LaBiO2Te [#63]
functional: DFT-PBE
ΔEf: -1.93 eV per atom

NiOsB [#62]
functional: DFT-r2SCAN
average volume per atom: 10.0 A^3/atom

Ba5PtGa5 [#187]
functional: DFT-r2SCAN
ΔEf: -0.51 eV per atom

La2Al3SiH2 [#1]
functional: DFT-r2SCAN
magnetization M: 0.00 Bohr magnetons per atom

Cr6GeSe [#200]
functional: DFT-PBE
ΔEf: 0.06 eV per atom

NaAsSe2 [#9]
functional: rev-vdW-DF2
mass density: 4.09 g/cm^3
E_compound − E_competing phases: -21 meV per atom

RbCu2I3 [#62]
functional: r2SCAN+rVV10
average volume per atom: 32.9 A^3/atom

Cs2As4O7 [#5], metal: Li
functional: DFT-r2SCAN
cathodic limit vs. Li: 2.75 V
Li capacity of the first reduction step: 30 mAh/g

HgPt(CN)2 [Pmn21]
functional: r2SCAN+rVV10
ΔEf: 0.41 eV per atom

Ba2ZnP2 [#72]
functional: DFT-PBE
theoretical direct band gap: 0.85 eV

CrF4 [#109], element: Cr
functional: r2SCAN+U+V (U and V by linear response)
largest atomic magnetic moment from r²SCAN+U+V: 1.62 μ_B

CaMgCu2As2 [#166]
functional: DFT-r2SCAN
mass density: 5.01 g/cm^3
E_compound − E_competing phases: 27 meV per atom
E_coh: 3.58 eV per atom